crystal, method, remark, 0 K thermochemical threshold energy [eV]
gas-phase dissociative electron attachment e⁻ + GeH2(iBu) → GeH(iBu) + H⁻, B2GP-PLYP-D3(BJ)//ωB97X-D3(BJ), not checked against measurements, 1.83
the gas-phase ion-pair formation e⁻ + RuCpEt(CO) → RuEt(CO)⁺ (rearranged) + Cp⁻ + e⁻, ωB97M-V//ωB97X-D3(BJ), not checked against measurements; a ground state's spin is unsure, 9.26